First-principles data

compound, system, method, ionization potential (IP) [eV]
Sn3HfS7Se, "two-dimensional crystal, same cell size and shape as TiSn3S7Se", AM05, 6.34